Formula, Space group, Case, Functional, Remark, Specific surface energy [J/m^2]
(110)-oriented PRbS3 surface, Immm, 21.4 Å film, hybrid DFT (HSE06), -, 0.06
(110)-oriented BBiS4Sr surface, C2/m, 11.2 Å film, HSE12, doubtful: it includes the strain energy of another functional's geometry, 0.30
(11-20)-oriented CoFeLa2O6 surface, R-3, 8.2 Å film, AM05, doubtful: it includes the strain energy of another functional's geometry, 1.20
(110)-oriented AgBaSbSe3 surface, P21/m, 11.3 Å film, optPBE-vdW, doubtful: it includes the strain energy of another functional's geometry, 0.49
Pd2CuIn, I4/mmm, "(100) surface, 4.1 Å film", DFT (r2SCAN), -, 1.43
(110)-oriented AuCa2Ga surface, Fm-3m, 10.2 Å film, DFT (LDA), doubtful: it includes the strain energy of another functional's geometry, 0.81
(010)-oriented Cd2Cs2SnTe4 surface, C2/m, 9.3 Å film, hybrid DFT (HSE06), -, 0.22
(110)-oriented CuGaRhTa surface, F-43m, 4.3 Å film, DFT (PBEsol), -, 1.96
gadolinium disulfide (GdS2), P21/c, "(001) surface plane, 15.5 Å film", DFT (PBEsol), -, 0.93
(11-20)-oriented ordered Hf0.25Zr0.75Sb0.5P0.5 surface, P3m1, 3.8 Å film, hybrid DFT (HSE06), doubtful: it includes the strain energy of another functional's geometry, 1.23
(101)-oriented Pd5Rh surface, P4/mmm, 5.3 Å film, AM05, doubtful: it includes the strain energy of another functional's geometry, 2.11
(110)-oriented Mo3Nb2W6 surface, C2/m, 4.4 Å film, PET-OMAD-S (machine-learned potential), -, 3.15
Pt2NiSi4, R-3m, "(11-20) surface, 9.4 Å film", PET-OMat-S (machine-learned potential), -, 1.12
(101)-oriented Ba3In2O4S2 surface, I4/mmm, 12.7 Å film, hybrid DFT (HSE06), -, 0.69
UNi2Sn, Fm-3m, "(110) surface, 9.0 Å film", PET-OMat-S (machine-learned potential), -, 1.20
Ti2W2CN, I-4m2, "(100) surface, 8.4 Å film", vdW-DF, doubtful: it includes the strain energy of another functional's geometry, 2.03
NpSb, Fm-3m, "(001) surface, 12.2 Å film", SevenNet-0 (machine-learned potential), -, 0.60
(110)-oriented AuCuInY surface, F-43m, 9.5 Å film, DFT (r2SCAN), -, 1.13
cobalt phosphosulfide (CoPS), Pmn21, "(010) surface plane, 13.1 Å film", DFT (LDA), doubtful: it includes the strain energy of another functional's geometry, 1.95
(100)-oriented Pb3SSeTe surface, C2/m, 13.0 Å film, SevenNet-0 (machine-learned potential), -, 0.19
(11-20)-oriented AuC2Li surface, P-6m2, 9.4 Å film, HISS+SOC, doubtful: it includes the strain energy of another functional's geometry, 0.26
sodium bifluoride (NaHF2), Pnnm, "(001) surface plane, 6.9 Å film", SCAN+rVV10, doubtful: it includes the strain energy of another functional's geometry, 0.40
Rb2CdCl2Br2, I4/mmm, "(001) surface, 8.4 Å film", hybrid DFT (HSE06), -, 0.07
(100)-oriented CuLaNiSi2 surface, P4/nmm, 4.1 Å film, DFT (PBEsol), -, 1.51